DFT (r2SCAN) gives V5Al (Cmmm) a formation enthalpy of -0.13 eV per atom.
optB86b-vdW predicts that CrHf₂Si₂ (No. 127) (remark: doubtful: it includes the strain energy of another functional's geometry) has a formation enthalpy of -0.62 eV per atom.
MACE-MPA-0 (machine-learned potential) predicts that AuKSeS (No. 87) has a formation enthalpy of -0.59 eV per atom.
PET-OMat-S (machine-learned potential) predicts that CoSc₄ (No. 87) has a formation enthalpy of -0.14 eV per atom.
SevenNet-l3i5 (machine-learned potential) gives Cr₂Ti₂C₃N (No. 166) a formation enthalpy of -0.63 eV per atom.
OFR2 gives ZrRuIn (Cmcm) (remark: doubtful: it includes the strain energy of another functional's geometry) a formation enthalpy of -0.40 eV per atom.
r2SCAN+rVV10+SOC predicts that PtSn₂Se₆ (No. 162) has a formation enthalpy of -0.46 eV per atom.
SOGGA predicts that AlCo₂W (No. 123) (remark: doubtful: it includes the strain energy of another functional's geometry) has a formation enthalpy of -0.32 eV per atom.
optB86b-vdW predicts that PbZr₂O₂ (No. 139) (remark: doubtful: it includes the strain energy of another functional's geometry) has a formation enthalpy of -2.23 eV per atom.
DFT (r2SCAN) predicts that PbIn₂F₄ (No. 139) (remark: doubtful: it includes the strain energy of another functional's geometry) has a formation enthalpy of -2.15 eV per atom.
hybrid DFT (HSE06) gives AlZn₃Sc₂ (No. 194) (remark: doubtful: it includes the strain energy of another functional's geometry) a formation enthalpy of -0.40 eV per atom.
hybrid DFT (HSE06) predicts that AlScGe (No. 139) (remark: doubtful: it includes the strain energy of another functional's geometry) has a formation enthalpy of -0.63 eV per atom.
rVV10 gives MgBi2Te4 (R-3m) a formation enthalpy of -0.39 eV per atom.
AM05 predicts that GaNi₂Y (No. 166) (remark: doubtful: it includes the strain energy of another functional's geometry) has a formation enthalpy of -0.50 eV per atom.
hybrid DFT (HSE06) gives CoFe₃Ta₂ (No. 194) (remark: doubtful: it includes the strain energy of another functional's geometry) a formation enthalpy of -0.04 eV per atom.
PET-MAD-S 1.6 (machine-learned potential) predicts that NbRb₂F₂Br₄ (No. 12) has a formation enthalpy of -2.18 eV per atom.